Computed values

InBiGe2Te6 [R3] (temperature: 300) was studied in Boltzmann equation in PET-MAD, on a structure that the potential relaxed and DFT didn't, where its MLIP-BTE ⟨κ_lat⟩ at 300 K equals 1.85 W/(m·K), its κL along the highest-κL direction (BTE, MLIP, 300 K) equals 2.43 W/(m·K), its min. principal κL (300 K, BTE, MLIP) equals 0.69 W/(m·K), its lattice thermal conductivity anisotropy ratio κ_max/κ_min at 300 K (BTE, machine-learned potential) equals 3.54, its isotopically pure mean κL at 300 K (MLIP, BTE) equals 1.86 W/(m·K) and its average phonon linewidth as a percentage of frequency at 300 K from a BTE calculation with a machine learning potential (MLP) equals 2.10 %.

Within Boltzmann equation in PET-MAD, on a structure that the potential relaxed and DFT didn't, Ga3LiN3H [P3m1] (temperature: 300) is found to have a MLIP-BTE ⟨κ_lat⟩ at 300 K of 43.94 W/(m·K), a κL along the highest-κL direction (BTE, MLIP, 300 K) of 62.82 W/(m·K), a min. principal κL (300 K, BTE, MLIP) of 6.17 W/(m·K), a lattice thermal conductivity anisotropy ratio κ_max/κ_min at 300 K (BTE, machine-learned potential) of 10.18, an isotopically pure mean κL at 300 K (MLIP, BTE) of 46.02 W/(m·K) and an average phonon linewidth as a percentage of frequency at 300 K from a BTE calculation with a machine learning potential (MLP) of 1.08 %.

Ag2GeTe3 [Cmc2_1] (temperature: 300) was studied in Boltzmann equation in PET-MAD, on a structure that the potential relaxed and DFT didn't, where its MLIP-BTE ⟨κ_lat⟩ at 300 K equals 0.70 W/(m·K), its κL along the highest-κL direction (BTE, MLIP, 300 K) equals 0.77 W/(m·K), its min. principal κL (300 K, BTE, MLIP) equals 0.62 W/(m·K), its lattice thermal conductivity anisotropy ratio κ_max/κ_min at 300 K (BTE, machine-learned potential) equals 1.23, its isotopically pure mean κL at 300 K (MLIP, BTE) equals 0.70 W/(m·K) and its average phonon linewidth as a percentage of frequency at 300 K from a BTE calculation with a machine learning potential (MLP) equals 5.49 %.

Within Boltzmann equation in PET-MAD, on a structure that the potential relaxed and DFT didn't, AlMgON [R3m] (temperature: 300, grain: 20) is found to have a MLIP-BTE ⟨κ_lat⟩ at 300 K of 120.39 W/(m·K), a κL along the highest-κL direction (BTE, MLIP, 300 K) of 135.55 W/(m·K), a min. principal κL (300 K, BTE, MLIP) of 90.07 W/(m·K), a lattice thermal conductivity anisotropy ratio κ_max/κ_min at 300 K (BTE, machine-learned potential) of 1.50, an isotopically pure mean κL at 300 K (MLIP, BTE) of 131.58 W/(m·K) and an average phonon linewidth as a percentage of frequency at 300 K from a BTE calculation with a machine learning potential (MLP) of 0.27 %.